Calculated properties

When the gas-phase ion-pair formation e⁻ + HfCl(OMe)3 → Hf(OMe)3⁺ + Cl⁻ + e⁻ is calculated with PBE0-D3(BJ)//ωB97X-D3(BJ) (remark: not checked against measurements), the thermochemical threshold Eth(0 K) is 7.79 eV.